## Na4U3ZrN8 (R-3m)
r2SCAN results
minimum uranium–nitrogen bond distance d_min: 2.24 angstrom
minimum zirconium–nitrogen bond distance d_min: 2.26 angstrom
minimum sodium–nitrogen bond distance d_min: 2.65 angstrom

## Ba₁₂Cl₅F₁₉ (P6̄2m)
r2SCAN results
minimum barium–fluorine bond distance d_min: 2.51 angstrom
minimum barium–chlorine bond distance d_min: 3.32 angstrom

## AuV₂O₆ (C2/c)
r2SCAN+U results
minimum vanadium–oxygen bond distance d_min: 1.67 angstrom
minimum gold–oxygen bond distance d_min: 2.06 angstrom

## BaY5Ag6 (Cmmm)
r2SCAN results
minimum yttrium–silver bond distance d_min: 3.04 angstrom
minimum barium–silver bond distance d_min: 3.33 angstrom

## Cs₂CoP₄O₁₂ (P2₁/c)
r2SCAN+U results
minimum phosphorus–oxygen bond distance d_min: 1.48 angstrom
minimum cobalt–oxygen bond distance d_min: 2.08 angstrom
minimum cesium–oxygen bond distance d_min: 3.07 angstrom

## Hf₃TiZn₂ (P4/mmm)
r2SCAN results
minimum hafnium–zinc bond distance d_min: 2.87 angstrom
minimum hafnium–titanium bond distance d_min: 2.94 angstrom

## PrPd₂Al (Pnma)
r2SCAN results
minimum palladium–aluminum bond distance d_min: 2.57 angstrom
minimum praseodymium–palladium bond distance d_min: 3.05 angstrom

## Sc₈As₄S₃ (C2/m)
r2SCAN results
minimum scandium–arsenic bond distance d_min: 2.64 angstrom
minimum scandium–sulfur bond distance d_min: 2.64 angstrom

## K₂U₃O₈(IO₃)₄ (P1̄)
r2SCAN results
minimum iodine–oxygen bond distance d_min: 1.79 angstrom
minimum uranium–oxygen bond distance d_min: 1.80 angstrom
minimum potassium–oxygen bond distance d_min: 2.72 angstrom

## HfMn₄Pt₁₅ (P4/mmm)
r2SCAN results
minimum manganese–platinum bond distance d_min: 2.75 angstrom
first-neighbor distance r(Pt–Pt): 2.76 angstrom
minimum hafnium–platinum bond distance d_min: 2.78 angstrom

## Cr₃MnRh₄ (I4/mmm)
r2SCAN results
minimum chromium–rhodium bond distance d_min: 2.63 angstrom
minimum manganese–rhodium bond distance d_min: 2.66 angstrom

## Cs₂ReI₂Br₄ (I4/mmm)
r2SCAN+rVV10 results
minimum rhenium–bromine bond distance d_min: 2.52 angstrom
minimum rhenium–iodine bond distance d_min: 2.73 angstrom
minimum cesium–bromine bond distance d_min: 3.84 angstrom